- RbKGa3 (I4/mmm, tetragonal): r²SCAN nearest neighbours (Ga–Ga) 2.53 Å, nearest neighbours (Rb–Rb) 3.39 Å, nearest neighbours (K–Ga) 3.53 Å
- Mg3BiSb (P-1, triclinic): r2SCAN+rVV10 electrons per atom (filled shells, Sb 5p) 4.9, band centre from the valence band top (filled shells, Sb 5p) -2.26 eV